{"formula": "gaseous NiCl(C2H4)", "case": "name: chloro(ethylene)nickel", "xc": "ωB97M-V//ωB97X-D3(BJ)", "remark": "not checked against measurements", "adiabatic electron affinity (AEA) [eV]": 1.30}
{"formula": "gaseous Ir(C2H4)", "case": "name: (ethylene)iridium", "xc": "B2GP-PLYP-D3(BJ)//ωB97X-D3(BJ)", "remark": "not checked against measurements; a ground state's spin is unsure", "adiabatic electron affinity (AEA) [eV]": 0.45, "vertical electron detachment energy of the anion [eV]": 0.45}
{"formula": "gaseous PhPO3H2", "case": "name: phenylphosphonic acid", "xc": "ωB97M-V//ωB97X-D3(BJ)", "remark": "not checked against measurements; the ion is at best metastable", "adiabatic electron affinity (AEA) [eV]": -0.07, "vertical electron detachment energy of the anion [eV]": 0.34}
{"formula": "gaseous GaH3(NMe3)", "case": "name: trihydrido(trimethylamine)gallium", "xc": "ωB97M-V//ωB97X-D3(BJ)", "remark": "not checked against measurements; the ion is at best metastable; a dipole-bound anion wouldn't show in this basis", "adiabatic electron affinity (AEA) with the anion as a loose complex of fragments [eV]": -0.64}
{"formula": "gaseous HfCp2(NH2)2", "case": "name: diamidobis(cyclopentadienyl)hafnium", "xc": "PBE0-D3(BJ)//ωB97X-D3(BJ)", "remark": "not checked against measurements; more diffuse functions might bind the anion more; the ion is at best metastable", "adiabatic electron affinity (AEA) [eV]": -0.62, "vertical electron detachment energy of the anion [eV]": 0.16}
{"formula": "gaseous InCp", "case": "name: (cyclopentadienyl)indium", "xc": "B2GP-PLYP-D3(BJ)//ωB97X-D3(BJ)", "remark": "not checked against measurements; more diffuse functions might bind the anion more; the ion is at best metastable", "AEA with rearrangement upon electron attachment [eV]": -0.20, "VDE of the rearranged anion [eV]": 0.09}
{"formula": "gaseous CF3Cl", "case": "name: chlorotrifluoromethane", "xc": "PBE0-D3(BJ)//ωB97X-D3(BJ)", "remark": "not checked against measurements", "AEA (highly stretched anion) [eV]": 0.44, "VDE at the anion's greatly elongated equilibrium geometry [eV]": 3.19}
{"formula": "gaseous MoCl(NCMe)2", "case": "name: bis(acetonitrile)chloromolybdenum", "xc": "ωB97M-V//ωB97X-D3(BJ)", "remark": "not checked against measurements; spin-contaminated", "AEA with rearrangement upon electron attachment [eV]": 1.87, "VDE of the rearranged anion [eV]": 2.05}
{"formula": "gaseous SiHBr3", "case": "name: tribromosilane", "xc": "r2SCAN-D4//ωB97X-D3(BJ)", "remark": "not checked against measurements", "adiabatic electron affinity (AEA) [eV]": 1.12, "vertical electron detachment energy of the anion [eV]": 2.78}
{"formula": "gaseous C6H6O2P (SMILES O=[P](O)c1ccccc1)", "xc": "ωB97M-V//ωB97X-D3(BJ)", "remark": "not checked against measurements", "adiabatic electron affinity (AEA) [eV]": 2.17}
{"formula": "gaseous CH2ClBr", "case": "name: bromochloromethane", "xc": "CCSD(T)//ωB97X-D3(BJ)", "remark": "not checked against measurements", "adiabatic electron affinity (AEA) with the anion as a loose complex of fragments [eV]": 0.91}
{"formula": "gaseous Li(OH)", "case": "name: hydroxolithium", "xc": "CCSD(T)//ωB97X-D3(BJ)", "remark": "not checked against measurements; more diffuse functions might bind the anion more", "adiabatic electron affinity (AEA) [eV]": 0.24, "vertical electron detachment energy of the anion [eV]": 0.24}
{"formula": "gaseous SiCl2(O2CH)", "case": "name: dichloro(formato)silicon", "xc": "ωB97M-V//ωB97X-D3(BJ)", "remark": "not checked against measurements", "adiabatic electron affinity (AEA) [eV]": 3.16}
{"formula": "gaseous C6H6N (SMILES Nc1cc[c]cc1)", "xc": "ωB97M-V//ωB97X-D3(BJ)", "remark": "not checked against measurements", "adiabatic electron affinity (AEA) [eV]": 1.03}
{"formula": "gaseous thd", "case": "name: the neutral radical of the 2,2,6,6-tetramethyl-3,5-heptanedionato ligand", "xc": "PBE0-D3(BJ)//ωB97X-D3(BJ)", "remark": "this method's mean absolute error is over its lab check's limit", "adiabatic electron affinity (AEA) [eV]": 2.77}
{"formula": "gaseous AlH2F", "case": "name: fluorodihydridoaluminium", "xc": "r2SCAN-D4//ωB97X-D3(BJ)", "remark": "not checked against measurements", "adiabatic electron affinity (AEA) [eV]": 0.51, "vertical electron detachment energy of the anion [eV]": 1.27}
{"formula": "gaseous CoCp(OH2)", "case": "name: aqua(cyclopentadienyl)cobalt", "xc": "B2GP-PLYP-D3(BJ)//ωB97X-D3(BJ)", "remark": "not checked against measurements; spin-contaminated", "AEA with rearrangement upon electron attachment [eV]": 0.79, "VDE of the rearranged anion [eV]": 1.33}
{"formula": "gaseous CoI(CO)2", "case": "name: dicarbonyliodocobalt", "xc": "r2SCAN-D4//ωB97X-D3(BJ)", "remark": "not checked against measurements", "adiabatic electron affinity (AEA) [eV]": 2.29}
{"formula": "gaseous HfF", "case": "name: hafnium monofluoride", "xc": "ωB97M-V//ωB97X-D3(BJ)", "remark": "not checked against measurements; more diffuse functions might bind the anion more; the ion is at best metastable", "adiabatic electron affinity (AEA) [eV]": -0.01}
{"formula": "gaseous SnH3(iPr)", "case": "name: trihydrido(isopropyl)tin", "xc": "CCSD(T)//ωB97X-D3(BJ)", "remark": "not checked against measurements; the ion is at best metastable", "adiabatic electron affinity (AEA) [eV]": -0.55, "vertical electron detachment energy of the anion [eV]": 0.88}
{"formula": "gaseous TeH", "case": "name: tellurium monohydride", "xc": "PBE0-D3(BJ)//ωB97X-D3(BJ)", "remark": "this method's mean absolute error is over its lab check's limit", "adiabatic electron affinity (AEA) [eV]": 1.99}
{"formula": "gaseous CF3CH2CF3", "case": "name: 1,1,1,3,3,3-hexafluoropropane", "xc": "B2GP-PLYP-D3(BJ)//ωB97X-D3(BJ)", "remark": "not checked against measurements; the ion is at best metastable", "AEA with rearrangement upon electron attachment [eV]": -0.47, "VDE of the rearranged anion [eV]": 3.33}
{"formula": "gaseous SOF4", "case": "name: thionyl tetrafluoride", "xc": "CCSD(T)//ωB97X-D3(BJ)", "adiabatic electron affinity (AEA) [eV]": 2.22}
{"formula": "gaseous AlEt2Cl", "case": "name: chlorodiethylaluminium", "xc": "r2SCAN-D4//ωB97X-D3(BJ)", "remark": "not checked against measurements", "adiabatic electron affinity (AEA) [eV]": 0.55, "vertical electron detachment energy of the anion [eV]": 1.43}
{"formula": "gaseous Ru(CO)", "case": "name: carbonylruthenium", "xc": "CCSD(T)//ωB97X-D3(BJ)", "remark": "not checked against measurements; spin-contaminated", "adiabatic electron affinity (AEA) [eV]": 1.33, "vertical electron detachment energy of the anion [eV]": 1.36}
{"formula": "gaseous In(OH)", "case": "name: hydroxoindium", "xc": "B2GP-PLYP-D3(BJ)//ωB97X-D3(BJ)", "remark": "not checked against measurements; more diffuse functions might bind the anion more", "adiabatic electron affinity (AEA) [eV]": 0.03, "vertical electron detachment energy of the anion [eV]": 0.09}
{"formula": "gaseous CoOBr2", "case": "name: dibromooxocobalt", "xc": "PBE0-D3(BJ)//ωB97X-D3(BJ)", "remark": "not checked against measurements; the double hybrid and the other functionals disagree", "adiabatic electron affinity (AEA) [eV]": 4.44}
{"formula": "gaseous RhF5", "case": "name: rhodium pentafluoride", "xc": "CCSD(T)//ωB97X-D3(BJ)", "remark": "not checked against measurements", "adiabatic electron affinity (AEA) [eV]": 5.90}
{"formula": "gaseous Ir(CO)(CNMe)", "case": "name: carbonyl(methyl isocyanide)iridium", "xc": "ωB97M-V//ωB97X-D3(BJ)", "remark": "not checked against measurements; unsure, as CCSD(T) disagrees", "adiabatic electron affinity (AEA) [eV]": 1.05, "vertical electron detachment energy of the anion [eV]": 2.22}
{"formula": "gaseous NbCl", "case": "name: niobium monochloride", "xc": "r2SCAN-D4//ωB97X-D3(BJ)", "remark": "not checked against measurements; a ground state's spin is unsure", "adiabatic electron affinity (AEA) [eV]": 1.16, "vertical electron detachment energy of the anion [eV]": 1.31}
{"formula": "gaseous Zr(OMe)4(OH2)", "case": "name: aquatetramethoxozirconium", "xc": "B2GP-PLYP-D3(BJ)//ωB97X-D3(BJ)", "remark": "not checked against measurements; the ion is at best metastable", "adiabatic electron affinity (AEA) with the anion as a loose complex of fragments [eV]": -0.43, "anion VDE (anion is a weakly bound complex of fragments) [eV]": 1.37}
{"formula": "gaseous Ni(CO)3(PF3)", "case": "name: tricarbonyl(trifluorophosphine)nickel", "xc": "B2GP-PLYP-D3(BJ)//ωB97X-D3(BJ)", "remark": "not checked against measurements", "adiabatic electron affinity (AEA) [eV]": 0.03, "vertical electron detachment energy of the anion [eV]": 2.63}